## AgCa2LiCl6 in R3, rhombohedral, -1% equibiaxial strain in (0001)
AM05 results
remark: doubtful
hole mass (harmonic mean over directions): 3.615 m_e

## PtN2 in Pa-3
r²SCAN+D3(BJ)+SOC results
hole mass (harmonic mean over directions): 0.314 m_e

## Pb7Se3Te4 in R-3m, rhombohedral, -1.6% axial strain in the [0001] direction
r²SCAN results
hole mass (harmonic mean over directions): 0.130 m_e
energy relative to the unstrained cell: 1.163 meV/atom
uniaxial stress, positive in tension: -0.688 GPa

## β-divanadium pentoxide, +3% axial strain in the [010] direction
rev-vdW-DF2 results
hole mass (harmonic mean over directions): 2.435 m_e
energy relative to the unstrained cell: 6.974 meV/atom
uniaxial stress, positive in tension: 6.596 GPa

## SrHfPb2O6 in F-43m
r²SCAN results
remark: doubtful
hole mass (harmonic mean over directions): 1.502 m_e

## rhombohedral elemental selenium in R-3, rhombohedral
LDA results
hole mass (harmonic mean over directions): 1.224 m_e
observed: Se (trigonal, P3121): hole mass = 1.4 m_e (density-of-states)

## SrCuSF in P4/nmm
PBEsol+D3(BJ) results
remark: doubtful
hole mass (harmonic mean over directions): 0.832 m_e

## C2N2Se in Cmce, orthorhombic
rVV10 results
hole mass (harmonic mean over directions): 1.607 m_e

## C5H9Br4Hg2NO2 in P1, triclinic, constrained to the C5H9Cl4Hg2NO2 lattice
r²SCAN+rVV10 results
hole mass (harmonic mean over directions): 1.453 m_e

## thortveitite-type indium digermanate in C2/m, monoclinic, shear strain of +4.5% between the [001] and [010] directions
r²SCAN results
hole mass (harmonic mean over directions): 1.320 m_e
energy relative to the unstrained cell: 5.542 meV/atom
shear stress: 3.019 GPa

## C18H8N4O2 in C2/m, monoclinic
HSE06+D3 results
remark: doubtful
hole mass (harmonic mean over directions): 1.843 m_e

## BeCN2 in I-42d, tetragonal
GLLB-SC results
remark: doubtful: the differences between the cells may be largely numerical noise or rounding
hole mass (harmonic mean over directions): 1.928 m_e

## B5PAs3Sb in R3m, rhombohedral
r²SCAN results
hole mass (harmonic mean over directions): 0.278 m_e

## AgRuF6 in R-3, rhombohedral, -2.4% axial strain in the [0001] direction
PBEsol results
remark: doubtful
hole mass (harmonic mean over directions): 3.430 m_e

## C4H16B5NO11 in P1, triclinic, -0.75% equibiaxial strain in (001)
HSE06+D3 results
remark: doubtful
hole mass (harmonic mean over directions): 7.228 m_e

## tin(II) oxide in Pmn21, orthorhombic, shear strain of +2.25% between the [100] and [001] directions
r²SCAN+rVV10 results
hole mass (harmonic mean over directions): 0.717 m_e